Compound, Symmetry, Case, Theory, Result, observed
orthorhombic MgBe2O3, "Pnma, No. 62", -, Boltzmann equation in r2SCAN, "relative coherence contribution to the lattice thermal conductivity at 300 K (BTE, r2SCAN) 1.44 %; κL anisotropy (max/min) at 300 K from the r²SCAN phonon BTE 1.12; lattice thermal conductivity along the least conductive direction at 300 K (BTE, r2SCAN) 31.53 W/m·K; r2SCAN BTE mode-averaged phonon linewidth normalized by frequency at 300 K 0.64 %; r²SCAN-calculated mean κph at 300 K 33.8 W/m·K", -
tetragonal Cu2HgZn2Si2Te8, "P-4, No. 81", "temperature: 600, bands: hse06, carriers: holes, doping: 19", phonons at Γ and the response to a field (r2SCAN), static dielectric constant used in AMSET 13.4; effective PO phonon energy ħω_PO 16 meV, -
monoclinic Mg3Nb2O8, "P2/c, No. 13", -, PBE0, calculated min. direct gap 5.88 eV; calculated band gap including spin-orbit coupling 5.74 eV; volumetric mass density 4.34 g cm⁻³; E_compound − E_competing phases 76 meV atom⁻¹, -
tetragonal NiRhTeO6, "P42nm, No. 102", -, Boltzmann equation in r2SCAN+U, "wave-like tunneling fraction of the lattice thermal conductivity at 300 K from the Boltzmann transport equation with r2SCAN+U 1.09 %; mean relative phonon linewidth at 300 K (BTE, r2SCAN+U) 0.77 %", -
Sr2Pd, Pnma, -, r²SCAN, shear modulus G 10 GPa; Young's modulus 26 GPa, -
CsMgH3, P63/mmc, -, r²SCAN, volumetric mass density 3.13 g cm⁻³; E_compound − E_competing phases 0 meV atom⁻¹; E_coh 2.21 eV/atom, -
orthorhombic V2O5 (divanadium pentoxide), "Pnma, No. 62", temperature: 300, "Boltzmann equation in PET-MAD, on a structure that the potential relaxed and DFT didn't", "MLIP-BTE ⟨κ_lat⟩ at 300 K 3.88 W/m·K; BTE-calculated κ_latt in the direction of easiest heat flow at 300 K (ML interatomic potential) 8.05 W/m·K; lattice thermal conductivity along the least conductive direction at 300 K (BTE, machine-learned potential) 1.06 W/m·K; ratio of κL along the most conductive direction to that along the least conductive at 300 K (Boltzmann transport, ML interatomic potential) 7.59; average isotopically pure lattice thermal conductivity at 300 K (BTE, machine-learning potential) 3.88 W/m·K; mode-averaged relative phonon linewidth ⟨Γ/ω⟩ (MLFF + BTE, 300 K) 2.50 %", V2O5 (Pmmn): thermal conductivity = 4.4 W/(m K) (298 K)
ZnBe2Te3, P63mc, -, "HSE06 with spin-orbit coupling where it matters, over all directions", electron effective mass 0.47 m_0, -
hexagonal Zr2Nb3MoB12, "P6/mmm, No. 191", -, r²SCAN, compression modulus 280 GPa, -
wurtzite indium monoantimonide, "P63mc, No. 186", (10-10)-oriented surface, r²SCAN, E_surf 0.38 J/m², -
tetragonal HfTiN2, "P4/mmm, No. 123", spin-orbit: if heavy, "Eliashberg theory (on r2SCAN's linear response, with PBEsol's spin-orbit correction)", "intrinsic coherence length ξ0 (r²SCAN, SOC-corrected where applicable) 31 nm; relative width of the superconducting gap distribution on the Fermi surface in r2SCAN, with any spin-orbit coupling correction 65 %; r2SCAN λ⟨ω²⟩ with spin-orbit correction where applied 1093 meV²", -
orthorhombic LaSiAsP2, "Pna21, No. 33", temperature: 300, r²SCAN, "isotope-pure κph at T = 300 K, averaged over directions (BTE, r2SCAN) 4.23 W/m·K; Γ_4ph/Γ_total of heat-carrying phonons at 300 K (r2SCAN, BTE) 4.6 %; r2SCAN BTE mean free path Λ50 at 50% thermal conductivity accumulation at 300 K 27.8 nm", -
cubic Li2MgGa, "P-43m, No. 215", -, r²SCAN, difference in reflectivity between polarization directions at a wavelength of 633 nm 0 points, -
triclinic Rb4Ge2Sb2OS7I2, "P1, No. 1", -, r2SCAN+rVV10, magnetic moment 0.00 μ_B/atom, -
triclinic Y4Al4O11, "P1, No. 1", (112)-oriented surface, r²SCAN, E_surf 1.56 J/m², -
hexagonal Ti3C2Se, "P63/mmc, No. 194", -, anisotropic Eliashberg theory in r2SCAN, "Tc (anisotropic Eliashberg, r2SCAN) 0.0 K", -